Simulation summary

Task: estimate the r2SCAN result for W2Al (I4/mmm, tetragonal).
Answer: net magnetic moment 0.00 μB/atom

Q: What does r²SCAN+U give for VWO4 (Pbcn, orthorhombic)?
A: The net magnetic moment is 0.50 μB/atom.